First-principles data

With r2SCAN+D3(BJ), we obtain for the (11-20) surface of Ba2AuP (R-3m) (4.6 Å film) (remark: doubtful: it includes the strain energy of another functional's geometry) a surface energy of 0.59 J/m².
Calculations on neutral antisite Ta on the Hf sublattice in Hf₂Ta₃NbC₆ (P-1, no. 2) (24-atom supercell) with HSE06 yield a N(E) within ~0.4 eV of E_F of 0.247 states/eV per atom.
With r2SCAN+SOC, we obtain for neutral antisite Al on the Ru sublattice in RuPtZnAl (F-43m, no. 216) (32-site supercell, all Δμ = 0 relative to the elemental phases) a formation energy E_f of 0.48 eV.
With r2SCAN, we obtain for Sb substituting for S (next to 1 Cr and 2 In) in a sheet of InCrS3 (1 in 12) a ⟨d⟩ from the doped site to its 3 NNs of 2.812 angstrom.
Calculations on Co₄Ni₃Pt₃ (Cmmm, no. 65) with r2SCAN yield a N(E) within ~0.4 eV of E_F of 0.822 states/eV per atom, an electron spin polarization in an energy window around E_F of -64.04 %, an isotropic shear modulus μ (Hill approximation) of 87.76 GPa, a Young's modulus E in the Hill approximation of 233.1 GPa, a maximum atom-resolved spin moment of 2.098 μ_B and an energy of mixing ΔE_mix (reference states: Co₂Pt₃ and Co₂Ni₃, both in space group I4/mmm) of -28.58 meV per atom.
Calculations on the (110) surface of Fe4Pt3Ni (P4/mmm) (5.6 Å film) with HSEsol yield a N(E) within ~0.2 eV of E_F of 0.421 states/eV per atom, an electron spin polarization in an energy window around E_F of -42.95 % and a maximum atom-resolved spin moment of 3.618 μ_B.
Calculations on V₂S (P4/nmm, no. 129) with r2SCAN+D3(BJ) yield a unit-cell edge length a of 3.063 angstrom and a unit-cell parameter c of 8.836 angstrom.
With PBEsol+DMFT, we obtain for a (110) slab of HfFePtAl (F-43m, no. 216) (film 8.7 angstroms in thickness) a highest long-lived on-site d-electron moment in the paramagnetic (PM) phase of 1.796 μ_B and a largest unscreened (instantaneous) d-shell local moment of 2.299 μ_B.
With r2SCAN, we obtain for PuPt2 (Fd-3m) a N(E) within ~0.4 eV of E_F of 1.581 states/eV per atom, an electron spin polarization in an energy window around E_F of 69.12 % and a maximum atom-resolved spin moment of 5.141 μ_B.
Calculations on a (110) slab of Hf₂Zr₂VN₅ (C2/m, no. 12) (film 11.9 angstroms in thickness) with HSE06 (remark: doubtful) yield a vacuum work function of 3.69 eV.
With r2SCAN+D3(BJ)-ATM, we obtain for a neutral C interstitial in Cu₃Sn (I4/mmm, no. 139) (32-atom supercell) a N(E) within ~0.4 eV of E_F of 0.289 states/eV per atom.
With HSE06, we obtain for HfRuPdGa (I-4m2, no. 119) a N(E) within ~0.4 eV of E_F of 0.221 states/eV per atom.
With SCAN, we obtain for MnSn2SbO8 (Cmmm) a N(E) within ~0.4 eV of E_F of 0.061 states/eV per atom, an electron spin polarization in an energy window around E_F of 99.96 % and a maximum atom-resolved spin moment of 3.679 μ_B.
With PBEsol, we obtain for a (110) slab of MgHfNiZn (F-43m, no. 216) (film 8.9 angstroms in thickness) a vacuum work function of 4.08 eV.
Calculations on a Pd substitutional on Ir (site 2 of 3) in V₃Ir₅ (Amm2, no. 38) (1/20 substitution) with r2SCAN yield an energy of substitution of 0.61 eV.
With HSE06, we obtain for the (100) surface of BaAuAgGe2 (I-4m2) (9.1 Å film) (remark: doubtful: it includes the strain energy of another functional's geometry) a surface energy of 0.74 J/m².